Calculated properties

We ran HSE06 hybrid DFT on a near-interface V_C for SiO₂ on polar-face 4H-SiC (model 3) (6.4 Å into the 4H-SiC from interface 1, the Si face, (0001), of 4H-SiC against SiO2, at a site bonded to 4 Si) (remark: one site in one model; this method missed its lab check) and found that its ε_vert(0 → -1) − E_VBM of 4H-SiC is 3.22 eV, its structural relaxation energy after vertical charging, q = 0 to q = -1 is 0.50 eV, its ε_vert(-1 → 0) − E_VBM of 4H-SiC is 2.15 eV, its structural relaxation energy after vertical charging, q = -1 to q = 0 is 0.56 eV and its 1D configuration coordinate offset ΔQ, charge states 0/-1 is 1.8 amu^½ Å.